Formula, Functional, Remark, Optical relative permittivity ε_opt, Static dielectric constant
Al₀.₅₂Si₀.₃₅Ta₀.₁₃O₁.₈ glass, r2SCAN+rVV10, a learned potential made the glass, 2.74, 7.52
amorphous Sn56Si30Al14 oxide, r2SCAN+rVV10, a learned potential made the glass, 3.33, 10.8
"S-Ge-Se glass (30 at.% Ge and 20 at.% Se, balance S)", r2SCAN+rVV10, a learned potential made the glass, 4.91, 6.60
S₀.₄₉Ge₀.₃Te₀.₂₁ glass, r2SCAN+rVV10, a learned potential made the glass, 6.38, 9.34
Si₀.₆₂Na₀.₂Li₀.₁₈O₁.₄₃ glass, r2SCAN+rVV10, a learned potential made the glass, 2.26, 5.41
silicon yttrium oxynitride glass (Si₀.₇₂Y₀.₂₈O₁.₅₉₄N₀.₁₇₇), r2SCAN+rVV10, a learned potential made the glass, 2.89, 8.63
Ti₀.₄₃Nb₀.₃₆Ta₀.₂₁O₂.₂₉ glass, r2SCAN+rVV10, a learned potential made the glass, 4.99, 28.4
amorphous Ti80Zr20 oxide, r2SCAN+rVV10, a learned potential made the glass, 5.42, 30.7
Hf₀.₆₃Ti₀.₂₇Ta₀.₁O₂.₀₅ glass, r2SCAN+rVV10, a learned potential made the glass, 4.71, 21.1
amorphous Al95Zr5 oxide, r2SCAN+rVV10, a learned potential made the glass, 2.93, 9.55
Se₀.₄₁Ge₀.₂₃Sb₀.₁₈Te₀.₁₈ glass, r2SCAN+rVV10, a learned potential made the glass, 11.9, 26.0
amorphous Al68Si32 oxide, r2SCAN+rVV10, a learned potential made the glass, 2.61, 6.84
amorphous Ge50Si11S39, r2SCAN+rVV10, a learned potential made the glass, 11.6, 15.4
SiO₂-CaO glass (molar ratio 55.4:44.6), r2SCAN+rVV10, a learned potential made the glass, 2.64, 8.23
amorphous Zr52Ba33Hf15 oxide, r2SCAN+rVV10, a learned potential made the glass, 3.97, 17.9
aluminum silicon oxynitride glass (Al₀.₈Si₀.₂O₀.₆₄N₀.₆₄), r2SCAN+rVV10, a learned potential made the glass, 3.48, 9.06
amorphous Ti62Ba19Si12Bi7 oxide, r2SCAN+rVV10, a learned potential made the glass, 4.27, 19.7
silicon magnesium oxynitride glass (Si₀.₈₁Mg₀.₁₉O₁.₅₇₆N₀.₁₅₆), r2SCAN+rVV10, a learned potential made the glass, 2.50, 5.74
Al₀.₇₅Y₀.₂₅Ox glass, r2SCAN+rVV10, a learned potential made the glass, 3.14, 11.7
SiB₂N₃H₄ glass (1.727 g/cc), r2SCAN+rVV10, a learned potential made the glass, 3.16, 4.88
Hf₀.₉Ba₀.₁O₁.₉ glass, r2SCAN+rVV10, a learned potential made the glass, 4.15, 18.9
SnZnOx glass (Sn:Zn = 73:27), r2SCAN+rVV10, a learned potential made the glass, 4.31, 15.1
Sn₀.₆₇Al₀.₃₃O₁.₈₃ glass, r2SCAN+rVV10, a learned potential made the glass, 3.92, 13.2
amorphous Ge27As23Se44S6, r2SCAN+rVV10, a learned potential made the glass, 7.83, 11.1
amorphous Zr74Si26 oxide, r2SCAN+rVV10, a learned potential made the glass, 3.99, 16.5
amorphous Si65Al35 oxynitride with 53% N, r2SCAN+rVV10, a learned potential made the glass, 3.32, 8.07
silicon yttrium oxynitride glass (Si₀.₇₅Y₀.₂₅O₀.₉₃₈N₀.₆₂₅), r2SCAN+rVV10, a learned potential made the glass, 3.38, 9.58
Si₀.₇₇Sr₀.₂₃O₁.₇₇ glass, r2SCAN+rVV10, a learned potential made the glass; the cells have voids, 2.38, 6.57
amorphous Sn74Zn17Ge9 oxide, r2SCAN+rVV10, a learned potential made the glass, 4.18, 14.3
Hf₀.₄Zr₀.₄Ba₀.₂O₁.₈ glass, r2SCAN+rVV10, a learned potential made the glass, 4.15, 19.9
Pb₀.₅Ba₀.₃₅Bi₀.₁₅O₁.₀₇ glass, r2SCAN+rVV10, a learned potential made the glass, 4.64, 15.7
amorphous Al59Si24Li17 oxide, r2SCAN+rVV10, a learned potential made the glass, 2.58, 6.95